Computed values

Crystal & System & Method & Remark & Result \\
\hline
SiO₂(0001) (α-quartz, 9.7 geminal SiOH/nm²) & etch step (*O)2SiF2 + HCl(g) + H2O(g) → (*O)SiClF2 + *OH + H2O(g) (HCl breaking the Si-O back bond, with H2O as the proton's relay), 1.44 nm² cell & r2SCAN+rVV10 & not checked against measurements; a proton is already shared or passed in the adsorbed state & co-adsorption energy of the two reactant molecules (negative if bound) -1.24 eV \\
H adatom on the Mo(321) surface with an initial CH₃ areal density of 7.2 nm⁻² & 1.11 nm² cell & rev-vdW-DF2 & this method missed its lab check on clean surfaces; the search may have missed a lower arrangement of the layer & formation energy with H₂(g) as the reference state -0.73 eV; shift in adsorption energy vs. the clean surface (positive if weaker) 0.03 eV \\
amorphous In-Ga oxide (In:Ga = 1:5) & O atom (bonded to 1 In and 2 Ga; 3.91 Å from the defect) at an O vacancy (charge +2; the missing O was bonded to 3 Ga; nearest metals Ga at 1.4 Å, Ga at 2.2 Å, Ga at 2.4 Å, Ga at 3.4 Å and Ga at 3.5 Å) & DFT (r2SCAN) & not checked against measurements; a learned potential made the glass; the structure isn't a minimum in HSE06; includes a lasting rearrangement of the glass; without the cell's charged background, about 0.2 eV higher per unit of positive charge; with the core hole its sign may differ & initial-state O 1s core-level binding energy shift relative to the O average in the defect-free film 0.55 eV; O 1s binding energy shift without final-state effects, relative to the same atom in the absence of the defect 0.42 eV \\
reaction Ru(dmbd)* → Ru(CH3C(CH)C(CH2)CH3)* + H* on Ru/Si-terminated CsCl-type RuSi(110) precovered with 14.4 Si per nm² & 0.97 nm² cell, dmbd: 2,3-dimethylbutadiene & harmonic transition-state theory on rev-vdW-DF2 & this method missed its lab check on clean surfaces' barriers; the surface itself rearranges; an adsorbed state may be short-lived; the barrier may be too high, as the path starts above the reactants' lowest state; the layer rearranges into a higher form than its reference, and a lower one may exist; the barrier may be too low, as DFT didn't follow the whole path & log10(k_rev/s⁻¹) at 300 °C, per site at unit coverages 0.4 \\